[r2SCAN] boron impurity on the Si site at a graded Si(001)/SiO2 interface, 1.69×10¹⁴ atoms/cm² (remark: a nearly equal site gives another shift; includes band bending; an idealized interface; this method failed its lab check): ΔV_dopant (electron energy, SiO2 − Si) = 0.62 eV
[r2SCAN] Ga_Si substitutional defect at the Si(001)-SiO2 interface, abrupt-interface model, 0.42×10¹⁴ atoms/cm² (remark: a nearly equal site gives another shift; includes band bending; an idealized interface; this method failed its lab check): ΔV_dopant (electron energy, SiO2 − Si) = 0.14 eV
[r2SCAN] Al substituting for Ge at the interface between GeO2 and the Ge(001) substrate, 0.78×10¹⁴ atoms/cm² (remark: a nearly equal site gives another shift; includes band bending; an idealized interface; this method failed its lab check): ΔV_dopant (electron energy, GeO2 − Ge) = 1.05 eV
[r2SCAN] arsenic impurity on the Si site at a graded Si(111)/SiO2 interface, 0.65×10¹⁴ atoms/cm² (remark: a nearly equal site gives another shift; includes band bending; an idealized interface; this method failed its lab check): ΔV_dopant (electron energy, SiO2 − Si) = -0.48 eV
[HSE06] As replacing Ge or Si at the interface of SiO2 grown on Si0.75Ge0.25(001), 1.66×10¹⁴ atoms/cm² (remark: a nearly equal site gives another shift; includes band bending; an idealized interface; this method failed its lab check): electron potential energy step due to the dopant, SiO2 side minus Si0.75Ge0.25 side = -0.87 eV
[r2SCAN] Ga replacing Ge or Si at the interface of SiO2 grown on Si0.75Ge0.25(001), 1.66×10¹⁴ atoms/cm² (remark: a nearly equal site gives another shift; includes band bending; an idealized interface; this method failed its lab check): electron potential energy step due to the dopant, SiO2 side minus Si0.75Ge0.25 side = 0.30 eV
[HSE06] copper interstitial defect at the interface of SiO2 with silicon (001), abrupt model, 1.69×10¹⁴ atoms/cm² (remark: a nearly equal site gives another shift; includes band bending; an idealized interface; this method failed its lab check): ΔV_dopant (electron energy, SiO2 − Si) = -0.37 eV
[r2SCAN] La in place of Si at the interface of SiO2 on Si(001), model with a dimer, 1.69×10¹⁴ per cm² (remark: includes band bending; a lone dopant may differ; an idealized interface; this method failed its lab check): ΔV_dopant (electron energy, SiO2 − Si) = -0.77 eV
[HSE06] interstitial hydrogen impurity at the interface between SiO2 and 4H-SiC(0001), 1.74×10¹⁴ atoms/cm² (remark: includes band bending; an idealized interface; this method failed its lab check): electron potential energy step due to the dopant, SiO2 side minus SiC side = -0.18 eV
[r2SCAN] In_Si substitutional defect at the Si(110)-SiO2 interface, abrupt-interface model, 0.8×10¹⁴ atoms/cm² (remark: includes band bending; an idealized interface; this method failed its lab check): ΔV_dopant (electron energy, SiO2 − Si) = 0.08 eV
[HSE06] P in place of Si at the interface of SiO2 on Si(110), abrupt model, 1.59×10¹⁴ per cm² (remark: a nearly equal site gives another shift; includes band bending; an idealized interface; this method failed its lab check): ΔV_dopant (electron energy, SiO2 − Si) = -0.51 eV
[r2SCAN] Sb_Si substitutional defect at the Si(001)-SiO2 interface, abrupt-interface model, 1.69×10¹⁴ atoms/cm² (remark: a nearly equal site gives another shift; includes band bending; an idealized interface; this method failed its lab check): ΔV_dopant (electron energy, SiO2 − Si) = -0.56 eV
[HSE06] substitutional In on the Si site at the β-Si3N4/Si(111) interface, 1.95×10¹⁴ atoms/cm² (remark: includes band bending; an idealized interface; this method failed its lab check): ΔV_dopant (electron energy, Si3N4 − Si) = 0.27 eV
[r2SCAN] P replacing Ge or Si at the interface of SiO2 grown on Si0.75Ge0.25(001), 1.66×10¹⁴ atoms/cm² (remark: a nearly equal site gives another shift; includes band bending; an idealized interface; this method failed its lab check): electron potential energy step due to the dopant, SiO2 side minus Si0.75Ge0.25 side = -0.81 eV
[HSE06] Sb replacing Ge or Si at the interface of SiO2 grown on Si0.75Ge0.25(001), 1.66×10¹⁴ atoms/cm² (remark: includes band bending; an idealized interface; this method failed its lab check): electron potential energy step due to the dopant, SiO2 side minus Si0.75Ge0.25 side = -0.66 eV
[r2SCAN] SiO2/Si0.5Ge0.5(001) heterojunction with an interfacial F interstitial, 1.62×10¹⁴ atoms/cm² (remark: another sort of site lies lower; includes band bending; a lone dopant may differ; an idealized interface; this method failed its lab check): electron potential energy step due to the dopant, SiO2 side minus Si0.5Ge0.5 side = 0.33 eV
[HSE06] Ga in place of Ge at the interface of GeO2 on Ge(111), 1.79×10¹⁴ per cm² (remark: includes band bending; an idealized interface; this method failed its lab check): ΔV_dopant (electron energy, GeO2 − Ge) = 0.45 eV
[r2SCAN] fluorine interstitial defect at the interface of SiO2 with silicon (001), abrupt model, 1.69×10¹⁴ atoms/cm² (remark: another sort of site lies lower; includes band bending; an idealized interface; this method failed its lab check): ΔV_dopant (electron energy, SiO2 − Si) = 0.36 eV
[r2SCAN] B replacing Ge or Si at the interface of SiO2 grown on Si0.75Ge0.25(001), 1.66×10¹⁴ atoms/cm² (remark: includes band bending; an idealized interface; this method failed its lab check): electron potential energy step due to the dopant, SiO2 side minus Si0.75Ge0.25 side = 0.49 eV
[HSE06] As substituting for Ge at the interface between GeO2 and the Ge(001) substrate, 1.55×10¹⁴ atoms/cm² (remark: a nearly equal site gives another shift; includes band bending; an idealized interface; this method failed its lab check): ΔV_dopant (electron energy, GeO2 − Ge) = -0.17 eV
[r2SCAN] Sb substituting for Ge at the interface between GeO2 and the Ge(111) substrate, 1.79×10¹⁴ atoms/cm² (remark: another sort of site lies lower; includes band bending; an idealized interface; this method failed its lab check): ΔV_dopant (electron energy, GeO2 − Ge) = -0.46 eV
[r2SCAN] B substituting for Si at the interface between CaF2 and the Si(111) substrate, 1.95×10¹⁴ atoms/cm² (remark: includes band bending; an idealized interface; this method failed its lab check): ΔV_dopant (electron energy, CaF2 − Si) = 0.36 eV